Calculated properties

## ordered Si$_{0.5}$Ge$_{0.5}$ [Pmma], under uniaxial strain of -1.6% in the [001] direction
DFT-HSE06 results
calculated electronic band gap: 0.9 eV
measured: Si0.5Ge0.5 (alloy, amorphous): optical gap = 1.45 eV (film, hydrogenated a-Si,Ge:H, about 50 at.% Ge, glow discharge, Tauc plot)

## HfGeSi4N8 [R3m], -2% biaxial strain in the (10-10) plane
DFT-r2SCAN results
calculated electronic band gap: 2.0 eV

## nitratine (NaNO3) [R-3c], -0.75% biaxial strain in the (0001) plane
GLLB-SC results
calculated electronic band gap: 5.6 eV

## MnBi$_2$Se$_4$ (manganese bismuth selenide), two-dimensional crystal
PBE+U results
calculated electronic band gap: 0.9 eV

## Mo$_6$SbSe$_8$ [R-3]
DFT-PBE results
calculated electronic band gap: 0.0 eV

## wurtzite GaAs, under uniaxial strain of +1.5% in the [0001] direction
WC results
remark: doubtful: the gap is so narrow that the bands may be crossed or inverted
calculated electronic band gap: 0.1 eV
measured: unstrained GaAs (phase not stated): band gap = 1.43 eV (E0 gap)

## ordered LiTa$_{0.5}$Nb$_{0.5}$O$_3$ [R-3]
DFT-PBEsol results
calculated electronic band gap: 2.8 eV

## intermetallic LiMg$_2$Pt [Fm-3m]
DFT-r2SCAN results
calculated electronic band gap: 0.0 eV

## ordered Hf$_{0.25}$Zr$_{0.25}$Ti$_{0.5}$O$_2$ [Pmm2]
r²SCAN+D3(BJ)-ATM results
calculated electronic band gap: 2.4 eV

## TaNbO$_5$ (tantalum niobium oxide) [Pmn2$_1$]
DFT-PBEsol results
calculated electronic band gap: 2.1 eV

## Al$_3$As$_2$Sb [Cm]
GW (G0W0@PBEsol) results
calculated electronic band gap: 1.6 eV

## ordered Sn$_{1.5}$Ge$_{1.5}$N$_4$ [P-6], under uniaxial strain of +2% in the [1-100] direction
HSE06@PBE results
calculated electronic band gap: 1.9 eV